Calculated properties

CaClBr (P21/m) by GGA-PBEsol -> V/N 27.5 A^3/atom
Ga2Al2TeSe5 (P1) by PET-MAD-S 1.6+D3(BJ) (machine-learned potential) -> V/N 26.1 A^3/atom